Calculated properties

* cubic MgZrRu4 [F-43m], +3% biaxial strain parallel to (001), zero out-of-plane strain: PET-OMAD-S (machine-learned potential) energy difference ΔE with respect to the unstrained lattice 29.74 meV atom⁻¹, average in-plane normal stress (+ tensile, − compressive) 10.56 GPa
* InGaZnO4 [R3m], -4.5% uniaxial strain along [11-20], other dimensions held: DFT-PBEsol energy difference ΔE with respect to the unstrained lattice 19.93 meV atom⁻¹, axial stress under uniaxial loading (tensile positive) -12.58 GPa
* CsBe4P3 [P4/mmm], +2% uniaxial strain along [100], other dimensions held: GAM energy difference ΔE with respect to the unstrained lattice 2.985 meV atom⁻¹, axial stress under uniaxial loading (tensile positive) 2.853 GPa
* MgTe [F-43m], +4.5% shear strain between [001] and [110]: SCAN energy difference ΔE with respect to the unstrained lattice 4.080 meV atom⁻¹, stress in shear 0.854 GPa